DFT results

monoclinic PtReSe2Te2 (space group Pm, No. 6); r2SCAN+rVV10; volume: 23.2 Å³ per atom
hexagonal TaPbS2 (space group P63/mmc, No. 194); r²SCAN (remark: doubtful); density of states within about 0.2 eV of the Fermi level: 0.357 states/eV per atom
zircon (ZrSiO4), +1.5% biaxial strain parallel to (001), zero out-of-plane strain; GGA-PBEsol; calculated smallest direct gap: 4.712 eV
orthorhombic ordered Ge0.125Si0.875 (space group Amm2, No. 38), under biaxial strain of -0.5% in the (100) plane; GGA-PBEsol; lattice constant a: 3.882 Å; lattice constant b: 7.697 Å; lattice constant c: 10.87 Å; density: 2.753 g/cm³; mean distance to the nearest neighbour: 2.352 Å; shortest distance from Si to its first shell of neighbours: 2.341 Å
tetragonal HfZrNbN3 (space group I4mm, No. 107), under biaxial strain of +3% in the (001) plane; GGA-PBEsol; density of states within about 0.2 eV of the Fermi level: 0.392 states/eV per atom; energy relative to the unstrained cell: 40.51 meV/atom; mean in-plane stress, positive in tension: 18.26 GPa
TeBr2 (space group P42/mnm), at 1 GPa; HSE; calculated smallest direct gap: 1.475 eV
orthorhombic ordered Hf0.5Zr0.5O2 (space group Pmmn, No. 59), [010] axis strained uniaxially by +2%; GGA-PBEsol; energy relative to the unstrained cell: 3.360 meV/atom; uniaxial stress, positive in tension: 4.765 GPa
trigonal CoAuCu (space group P3m1, No. 156), at 7.5 GPa; GGA-PBEsol; density of states within about 0.2 eV of the Fermi level: 0.921 states/eV per atom; largest spin moment on one atom: 1.654 μB
monoclinic Nb6CN5 (space group P2/m, No. 10); r²SCAN; volume: 10.8 Å³ per atom
HfSiO4 (space group R-3m), +1.5% biaxial strain in the (0001) plane; GW (G0W0 from PBE); calculated band gap: 6.96 eV [experiment: unstrained HfSiO4 (amorphous): band gap 6.0 eV]
triclinic RuAs4 (space group P-1, No. 2); PET-OMAD-S (machine-learned potential); volume: 18.8 Å³ per atom
NaBiSn2O6 (space group P4mm); GGA-PBE; volume: 14.9 Å³ per atom